First-principles data

Crystal & Space group & Case & Method & Remark & Result \\
\hline
tetragonal francium rubidium selenide (FrRb$_3$Se$_2$) & P$\bar{4}$m2, No. 115 & neutral rubidium vacancy (site 1 of 3), simulation box of 24 atoms & MS-B86bl & - & M$_{tot}$ per cell 0.994 Bohr magnetons; maximum local spin moment 0.098 Bohr magnetons \\
BaZnAl3 & - & (100) film, about 13 Å thick & vdW-DF3-opt1 & doubtful & density of states N(E) averaged over approximately E$_F$ ± 0.2 eV 0.467 states/eV per atom \\